We ran r²SCAN on Pt at the Σ11 (113)[1-10] symmetric tilt grain boundary of fcc Rh (site of lowest segregation energy, one solute atom per 0.84 nm²) and found that its shortest Pt-Rh distance from the solute is 2.71 Å, its net Bader charge of the Pt solute is -0.33 e and its Voronoi volume of the Pt solute is 14.8 Å³.